DFT results

compound  symmetry  method  hole mass (harmonic mean over directions) [m_e]  shear modulus (Hill average) [GPa]  Young's modulus (Hill average) [GPa]  Poisson's ratio (Hill average)  longitudinal speed of sound in a polycrystal [km/s]
K2LaLuTe4  C2/m  PBEsol  0.371  17.23  43.11  0.251  3.131